Calculated properties

Compound, Symmetry, Method, Result
ScAuO2, #166, r2SCAN, electron mass (in the ab plane) 1.0 m_e; electron mass (along c) 0.36 m_e
RhHg2AgF8, #10, r²SCAN+rVV10, electron mass (along b) 0.52 m_e; electron mass (at 11° from [10−1]) 0.57 m_e; electron mass (at 2° from [101]) 0.71 m_e
CaGe2Br6, #12, r²SCAN+rVV10, electron mass (along b) 0.27 m_e; electron mass (at 5° from [101]) 0.78 m_e; electron mass (at 19° from [10−1]) 2.2 m_e
CaSrN2, #12, r2SCAN, electron mass (at 33° from the normal to the ab plane) 1.8 m_e; electron mass (at 33° from a) 2.8 m_e; electron mass (along b) 3.1 m_e
WRbOBr4, #12, r²SCAN+U+rVV10, electron mass (along b) 0.91 m_e; electron mass (along a) 7.5 m_e
Hg2AgBS4, #31, r2SCAN, electron mass (along c) 0.13 m_e; electron mass (along a) 0.16 m_e; electron mass (along b) 0.18 m_e
La3TlRb4O8, #166, r2SCAN, electron mass (in the ab plane) 0.36 m_e; electron mass (along c) 0.59 m_e
Li4Mn(BO3)2, Pnnm, r²SCAN+U, electron mass (along c) 0.43 m_e; electron mass (along b) 0.77 m_e; electron mass (along a) 0.82 m_e